r2SCAN+U predicts that Sr3Hf2VO9 (C2/m) has a volume of 13 Å³/atom.

r²SCAN predicts that Ca2AuAs2 (C2/m, no. 12) has a volume of 24 Å³/atom.